Calculated properties

Crystal, Space group, Case, Theory, Result, expt.
Bi6TeO12, No. 148, -, HLE16, calculated E_g^dir 2.835 eV, -
FeGe2, No. 136, -, HISS, calculated E_g^dir 1.518 eV; directionally averaged hole effective mass (harmonic mean) 0.201 m_e, -
C2H6Zn, No. 14, -, HSE06+D3, calculated E_g^dir 5.677 eV, -
Ba2AlGeP, No. 11, -, r²SCAN, calculated E_g^dir 0.623 eV, -
NiZnSi6N6, No. 225, -, B3PW91, calculated E_g^dir 1.831 eV, -
Ca3Mg6Sb2PAs3, P31m, -, GW (G0W0 from r2SCAN), calculated E_g^dir 2.528 eV, -
Ga5ScN6, No. 25, keeping the Ga5AlN6 lattice, DSH, calculated E_g^dir 3.980 eV, -
Ge7Si, P-4m2, "-2.4% biaxial strain in the (001) plane, other dimensions held", DFT-LDA, calculated E_g^dir 0.556 eV, -
C14H14N4O6, P-1, -, RS-DDH, calculated E_g^dir 5.049 eV, -
C8H6S2, No. 14, "+1.2% shear, axes [001] and [010]", HSE06+D3(BJ), calculated E_g^dir 3.511 eV; energy difference ΔE with respect to the unstrained lattice 0.039 meV atom⁻¹; shear stress component 0.073 GPa, -
Ga5Al3Se7S, No. 156, "+4.5% shear, axes [11-20] and [0001]", rev-vdW-DF2, calculated E_g^dir 0.725 eV, -
BaYAlO4, No. 74, -, GGA-PBEsol, calculated E_g^dir 2.766 eV, -
ZnS, No. 186, -, HSE, calculated E_g^dir 3.403 eV, "ZnS (β, zincblende, F-43m): band gap = 3.84 eV"
Ga2O3, No. 12, -, HSE, calculated E_g^dir 2.913 eV, "Ga2O3 (β, C2/m): smallest direct gap = 4.9 eV (ARPES)"
wurtzite-kesterite Cu2ZnSiS4, -, "-4.5% (001) biaxial strain, out-of-plane dimension fixed", GW (G0W0 from r2SCAN), calculated E_g^dir 2.888 eV, "unstrained Cu2ZnSiS4 (wurtz-stannite, Pmn21): smallest direct gap = 3.39 eV (single crystal, E perpendicular to c, extrapolated to 0 K, piezoreflectance)"
Ba2AuN, No. 160, -, B1WC, calculated E_g^dir 1.568 eV; ΔE (vs. R-3m phase) -0.36 meV atom⁻¹, -
Ag5F4I, No. 87, -, LAK, calculated E_g^dir 1.256 eV, -
Mg2TeCl2, P-3m1, -, rev-vdW-DF2, calculated E_g^dir 1.367 eV, -
Pb5HgS6, No. 12, +1.6% biaxial strain parallel to (001), r²SCAN, calculated E_g^dir 1.238 eV, -
Mg2Zn3S4Se, No. 119, -, GGA-PBEsol, calculated E_g^dir 2.300 eV, -
C6H9GaF3NO, No. 14, -, optPBE-vdW, calculated E_g^dir 3.732 eV, -
Cd5ZnSTe5, P3m1, -, r2SCAN+SOC, calculated E_g^dir 0.504 eV, -
TlVF8, No. 38, -, evGW0@r2SCAN, calculated E_g^dir 5.650 eV, -
GeSi2, No. 164, -, r2SCAN0, calculated E_g^dir 2.044 eV, -
PbCd4SSe4, No. 160, -, r²SCAN, calculated E_g^dir 0.736 eV, -
ordered PbS0.2Se0.8, No. 12, +1% biaxial strain parallel to (001), HSE, calculated E_g^dir 0.856 eV; energy difference ΔE with respect to the unstrained lattice 1.787 meV atom⁻¹; avg. in-plane stress (+ = tension) 1.009 GPa, -
AgCNS, C2/c, "+3% uniaxial strain along [100], other dimensions held", HSE, calculated E_g^dir 3.861 eV, -
Al2TaNbO8, P-1, -, r²SCAN, calculated E_g^dir 3.785 eV, -
InGa2TeSe2, No. 156, at 2 gigapascals, M06-HF, calculated E_g^dir 5.443 eV, -
Cs3Ag2I, No. 123, -3% axial strain in the [100] direction, TASK, calculated E_g^dir 2.210 eV, -
Sn2PtS6, No. 164, -, r2SCAN+rVV10, calculated E_g^dir 1.798 eV, -
Al5InP2As4, No. 156, +2% axial strain in the [1-100] direction, HSE, calculated E_g^dir 1.903 eV; directionally averaged hole effective mass (harmonic mean) 0.310 m_e; energy difference ΔE with respect to the unstrained lattice 3.260 meV atom⁻¹; uniaxial stress (tension positive) 2.259 GPa, -